zinc-blende GaAs [F-43m], Ga on As's site next to interstitial H, charge 0, spin 1/2, about Cs symmetry, nucleus: As with 4 Ga at 2.43 to 2.46 Å, 3.87 Å from the atom with the most spin by PBEsol on HSE06 geometries → eQV_zz/h at the ⁷⁵As nucleus 15.5 MHz, ∫(ρ↑ − ρ↓) dV over the atom's Voronoi cell 0.055 electrons